Computed values

Calculations on the (001) surface of CsRbAg2PdTe3 (P21/m) with r²SCAN yield an adsorption energy of whole O2 in r2SCAN of -0.38 eV.

With r²SCAN, we obtain for the (111) surface of CoPt2Zn (P4/mmm) an adsorption energy of whole O2 in r2SCAN of -1.24 eV.